First-principles data

clean Si(001)-2×1, band of the Si-H stretch of SiH bonded to three Si (one mode per cell) at the reacting site after the step SiH3Cl(g) → SiH2Cl* + H* (at neighbouring atoms of two dimers in one row (bare Si and bare Ge)), 2.4 nm² cell
functional: PBEsol
remark: the product may have lower forms
average interatomic distance in the bonds that stretch: 1.508 angstrom

bare α-quartz SiO2(0001), closed by siloxane bridges, band of the Si-N stretch of N bonded to two C and Si (mixed with the symmetric N-C stretch of CH3 bonded to N; motion of the slab's own bonds; one mode per cell) at the reacting site after the step SiMe3(NMe2) → SiMe3* + NMe2*, 1.4 nm² cell
functional: r2SCAN+rVV10
remark: the product may have lower forms
average interatomic distance in the bonds that stretch: 1.716 angstrom
Cartesian spring constant between the bonded atoms along the internuclear axis: 20.8 eV/Å²

Ru(0001) (clean), band of the Ru-C stretch of CH bonded to two C and Ru (mixed with the skeletal bend at CH bonded to two C and Ru; one mode per cell) at the reacting site after the step C5H5* → C5H4* + H* (earlier: Cp is adsorbed alone), cell area 1.0 nm²
functional: r2SCAN+rVV10
remark: the product may have lower forms
average interatomic distance in the bonds that stretch: 2.108 angstrom
Cartesian spring constant between the bonded atoms along the internuclear axis: 9.0 eV/Å²
contrib. of named motion to band: 52 %

β-Si3N4(0001) with 6.0 NH2 and 6.0 NH per nm², band of the antisymmetric Si-N stretch of N bonded to Hf and three Si (mixed with the skeletal bend at Si bonded to four N; the higher in wavenumber of 2 such; 4 modes per cell) at the reacting site after the step N-Hf(NH2)(NMe2)2* + NH3 → N-Hf(NH2)2(NMe2)* + HNMe2 (earlier: Hf(NMe2)4 binds at N-H and loses NMe2 as HNMe2, then NH3 replaces the grafted group's NMe2 with NH2, releasing HNMe2), 1.5 nm² cell
functional: rev-vdW-DF2
remark: the product may have lower forms
average interatomic distance in the bonds that stretch: 1.754 angstrom

amorphous InGaZnO4 surface carrying 6.9 × 10¹⁴ OH/cm², band of the Ga-O stretch of OH bonded to Ga (2 modes per cell) at the reacting site after the step O-HfCl3* + H2O → O-HfCl2(OH)* + HCl (earlier: HfCl4 binds at O-H and loses Cl as HCl), cell area 1.2 nm²
functional: rev-vdW-DF2
remark: one small patch, and a learned potential made the glass; other bonds also changed, which the equation doesn't show; the product may have lower forms
average interatomic distance in the bonds that stretch: 1.825 angstrom